Calculated properties

## amorphous In-Ga oxide (In:Ga = 2:1), O atom (neighbours Ga at 1.89 Å (which has 6 O), In at 2.23 Å (6 O), In at 2.26 Å (6 O), In at 2.28 Å (4 O); 3.51 Å from the defect) at an O vacancy (charge 0; the missing O was bonded to 2 In and 2 Ga; nearest metals In at 1.7 Å, Ga at 1.7 Å, In at 2.1 Å, Ga at 2.9 Å and Ga at 3.6 Å)
LAK with a full core hole on r²SCAN geometries results
remark: such values missed their lab check; a learned potential made the glass; includes a lasting rearrangement of the glass
shift of the onset of the O K-edge absorption (relative to the same atom without the defect): -0.50 eV
shift of the centroid of the O K-edge absorption (relative to the same atom without the defect): 0.14 eV

## amorphous Ga-Zn mixed oxide with a molar Ga-to-Zn ratio of 5:1, O atom (of a hydroxyl; neighbours Ga at 1.91 Å (which has 5 O), Ga at 1.91 Å (6 O); H at 0.971 Å; 0.97 Å from the defect) at interstitial H (charge +1; as a hydroxyl; nearest metals Ga at 2.3 Å, Ga at 2.4 Å, Ga at 2.7 Å, Ga at 2.9 Å and Ga at 3.1 Å)
LAK with a full core hole on r²SCAN geometries results
remark: such values missed their lab check; a learned potential made the glass
shift of the onset of the O K-edge absorption (relative to the same atom without the defect): 2.71 eV
shift of the centroid of the O K-edge absorption (relative to the same atom without the defect): 1.04 eV

## amorphous In-Ga-Zn oxide (In:Ga:Zn = 1:1:2), O atom (neighbours Zn at 1.88 Å (which has 3 O), Zn at 1.93 Å (5 O), Zn at 1.94 Å (4 O); 3.32 Å from the defect) at an O vacancy (charge 0; the missing O was bonded to 2 In and 2 Zn; nearest metals Zn at 1.7 Å, In at 2.0 Å, In at 2.1 Å, Zn at 2.4 Å and In at 3.2 Å)
r²SCAN with half a core hole results
remark: such values missed their lab check; a learned potential made the glass
shift of the onset of the O K-edge absorption (relative to the same atom without the defect): -0.34 eV
shift of the centroid of the O K-edge absorption (relative to the same atom without the defect): 0.24 eV

## amorphous InGaZnO4 of low density (4.75 g/cm³), O atom (neighbours Ga at 2.01 Å (which has 4 O), Zn at 2.05 Å (4 O), Zn at 2.06 Å (4 O), In at 2.23 Å (6 O); 2.28 Å from the defect) at an O vacancy (charge +2; the missing O was bonded to 2 Ga and 2 Zn; nearest metals Ga at 1.7 Å, Zn at 2.1 Å, Ga at 2.5 Å, Zn at 2.7 Å and Ga at 3.1 Å)
r²SCAN with half a core hole results
remark: such values missed their lab check; a learned potential made the glass; includes a lasting rearrangement of the glass
shift of the onset of the O K-edge absorption (relative to the same atom without the defect): 0.45 eV
shift of the centroid of the O K-edge absorption (relative to the same atom without the defect): -0.48 eV

## amorphous In-Zn mixed oxide with a molar In-to-Zn ratio of 1:5, O atom (of those within 4 Å) whose 1s level changes most at an O vacancy (charge 0)
r²SCAN with a full core hole results
remark: such values missed their lab check; a learned potential made the glass; some sites may ionize in a larger cell; some sites include a lasting rearrangement of the glass
shift of the onset of the O K-edge absorption (relative to the same atom without the defect, mean over 24 sites): -0.24 eV
shift of the onset of the O K-edge absorption (relative to the same atom without the defect, lowest of 24 sites): -0.98 eV
shift of the onset of the O K-edge absorption (relative to the same atom without the defect, highest of 24 sites): 0.48 eV
scatter (1σ) of the shift of the onset of the O K-edge absorption (over 24 sites): 0.32 eV
shift of the onset of the O K-edge absorption (relative to the same atom without the defect, mean over the 9 sites where it's bonded to 1 In and 3 Zn): -0.25 eV
shift of the onset of the O K-edge absorption (relative to the same atom without the defect, mean over the 8 sites where it's bonded to 4 Zn): -0.13 eV

## amorphous mixed oxide of indium, gallium and zinc in the atomic proportions 3:1:1, O atom (of those within 4 Å) whose 1s level changes most at an O vacancy (charge 0)
r²SCAN with a full core hole results
remark: such values missed their lab check; a learned potential made the glass; some sites may ionize in a larger cell; some sites aren't minima in HSE06; some sites include a lasting rearrangement of the glass
shift of the onset of the O K-edge absorption (relative to the same atom without the defect, mean over the 6 sites where it's bonded to 3 In): -0.47 eV
shift of the onset of the O K-edge absorption (relative to the same atom without the defect, mean over the 4 sites where it's bonded to 3 In and 1 Ga): -0.29 eV
shift of the onset of the O K-edge absorption (relative to the same atom without the defect, mean over the 3 sites where it's bonded to 1 In, 1 Ga and 2 Zn): -0.39 eV
shift of the centroid of the O K-edge absorption (relative to the same atom without the defect, mean over 31 sites): -0.07 eV
shift of the centroid of the O K-edge absorption (relative to the same atom without the defect, lowest of 31 sites): -0.64 eV
shift of the centroid of the O K-edge absorption (relative to the same atom without the defect, highest of 31 sites): 0.29 eV

## amorphous In-Zn oxide (In:Zn = 1:1), O atom (neighbours Zn at 1.85 Å (which has 3 O), Zn at 2.01 Å (4 O), Zn at 2.07 Å (4 O), In at 2.09 Å (5 O); 3.67 Å from the defect) at an O vacancy (charge +2; the missing O was bonded to 1 In and 2 Zn; nearest metals Zn at 2.0 Å, In at 2.1 Å, Zn at 2.4 Å, Zn at 3.4 Å and Zn at 3.4 Å)
r²SCAN with half a core hole results
remark: such values missed their lab check; a learned potential made the glass; includes a lasting rearrangement of the glass
shift of the onset of the O K-edge absorption (relative to the same atom without the defect): -0.27 eV
shift of the centroid of the O K-edge absorption (relative to the same atom without the defect): 0.02 eV

## amorphous Ga-Zn oxide (Ga:Zn = 1:1), O atom (of those within 4 Å) whose 1s level changes most at an O vacancy (charge 0)
r²SCAN with half a core hole results
remark: such values missed their lab check; a learned potential made the glass; some sites include a lasting rearrangement of the glass
shift of the onset of the O K-edge absorption (relative to the same atom without the defect, mean over 32 sites): -0.39 eV
shift of the onset of the O K-edge absorption (relative to the same atom without the defect, lowest of 32 sites): -0.98 eV
shift of the onset of the O K-edge absorption (relative to the same atom without the defect, highest of 32 sites): 0.96 eV
scatter (1σ) of the shift of the onset of the O K-edge absorption (over 32 sites): 0.42 eV
shift of the onset of the O K-edge absorption (relative to the same atom without the defect, mean over the 10 sites where it's bonded to 2 Ga and 1 Zn): -0.59 eV
shift of the onset of the O K-edge absorption (relative to the same atom without the defect, mean over the 6 sites where it's bonded to 2 Ga and 2 Zn): -0.21 eV